DFT results

RbCdScS3 (P21/m) by r2SCAN+rVV10 -> mean Bader charge (Rb) 0.83 e, mean Bader charge (Cd) 0.78 e, mean Bader charge (Sc) 1.87 e, mean Bader charge (S) -1.16 e
Al₃PdCa₄ (#25) by r²SCAN -> reflectance (450 nm) 61 %, reflectance (550 nm) 60 %, reflectance (633 nm) 62 %, reflectance (650 nm) 63 %
Na2InVCl6 (P1) by r2SCAN+U+rVV10 -> field gradient Vzz (In) 1.74 ×10²¹ V/m², field gradient's asymmetry (In) 0.13, quadrupole coupling size (In) 32.5 MHz, highest NQR line (In) 5.41 MHz, field gradient Vzz (V) 6.96 ×10²¹ V/m², field gradient's asymmetry (V) 0.39
silver hexathiohypodiphosphate (#19) by r²SCAN -> energy above hull 0.0 meV/atom, cohesive energy 3.26 eV/atom, density 4.60 g/cm³
GaZn₈Cu₂ (#12) by r²SCAN -> absorption of a small sphere in water (400 to 700 nm) 6.3 μm²/μm³, absorption of a small sphere in water (700 to 1350 nm) 2.5 μm²/μm³
Sc2Ru3Al (Cmmm) by r²SCAN -> resistivity times mean free path along worst axis 10.2 ×10⁻¹⁶ Ω m²
Ca₂Pt₄Ge₃Bi (#115) by r²SCAN -> states at the Fermi level 0.45 per eV per atom
Ba₆AsSe₂Cl₃ (#12) by r2SCAN+rVV10 -> permittivity at 633 nm (ε1) 2.5, permittivity at 633 nm (ε2) 0.32
CaPtGeO6 (P-31c) by r²SCAN -> electrons per atom (filled shells, O 2p) 4.9, band centre from the valence band top (filled shells, O 2p) -2.96 eV
GaY₄SiN (#63) by r²SCAN -> electrons per atom (filled shells, Si 3p) 3.3, band centre from the Fermi level (filled shells, Si 3p) -2.13 eV, electrons per atom (filled shells, N 2p) 4.1, band centre from the Fermi level (filled shells, N 2p) -3.93 eV
TlAg3TiTe4 (P-43m) by r2SCAN+rVV10 -> nearest neighbours (Ti–Te) 2.63 Å, nearest neighbours (Ag–Te) 2.81 Å, nearest neighbours (Tl–Te) 3.15 Å
Mo₂NdRbO₈ (#60) by r²SCAN -> mean Bader basin volume (Rb) 27.1 Å³, mean Bader basin volume (Nd) 16.0 Å³, mean Bader basin volume (Mo) 10.2 Å³, mean Bader basin volume (O) 16.5 Å³
CsPuSeS (R3m) by r2SCAN+rVV10 shifted to the HSE06 gap -> refractive index at long wavelengths 2.25, electronic permittivity 5.05, refractive index at 589 nm 2.45, birefringence at long wavelengths 0.199, birefringence at 589 nm 0.383, onset of direct absorption at 1 per μm 2.32 eV
C₂₀H₃₆N₄O₁₀ (#2) by r2SCAN+rVV10 -> volume 8 Å³/atom
Ba₅OS₄ (#79) by r2SCAN+rVV10 -> formation energy -2.5 eV/atom
W5RhIr6 (Immm) by r²SCAN -> states at the Fermi level per eV per atom of its element (W 5d) 0.52, states at the Fermi level per eV per atom of its element (Rh 4d) 0.80, states at the Fermi level per eV per atom of its element (Ir 5d) 0.35
TiNi₂Ge (#194) by r²SCAN -> field gradient Vzz (Ni) -1.32 ×10²¹ V/m², field gradient's asymmetry (Ni) 0.00, quadrupole coupling size (Ni) 5.16 MHz, highest NQR line (Ni) 2.58 MHz, field gradient Vzz (Ti) -2.88 ×10²¹ V/m², field gradient's asymmetry (Ti) 0.00
Ru₅VNb₄ (#123) by r²SCAN -> absorption of a small sphere in water (400 to 700 nm) 7.5 μm²/μm³, absorption of a small sphere in water (700 to 1350 nm) 4.2 μm²/μm³
Ti3SBr6Cl (P3m1) by HSE -> sizes of the largest moments within atomic spheres (Ti) 0.81 μB
PdLaF₆ (#2) by HSE -> sizes of the largest moments within atomic spheres (Pd) 0.63 μB
Ir₈Ni₂V (#12) by r²SCAN -> permittivity at 633 nm (ε1) -22, permittivity at 633 nm (ε2) 41
Pd₂LaB₂C (#139) by r²SCAN -> volume 13 Å³/atom
CeNaCl₄ (#2) by r2SCAN+U -> site moments (Ce) 0.98 μB
SrBe2AsP (I4mm) by r²SCAN -> distance to the next valence band 0.00 eV